Computed values

At the LAK on r2SCAN geometries level, an O atom (bonded to 3 In and 1 Ga; 2.78 Å from the defect) at an O vacancy holding two H (charge 0; as two H on metals; the missing O was bonded to 2 In and 1 Ga; nearest metals Ga at 1.8 Å, In at 2.3 Å, Zn at 2.8 Å, In at 2.9 Å and Zn at 3.5 Å) in InGaZnO4 (amorphous, quench rate = 270 K/ps) (remark: such values missed their lab check; a learned potential made the glass; includes a lasting rearrangement of the glass) shows a quadrupole coupling C_Q of ¹⁷O of 2.63 MHz.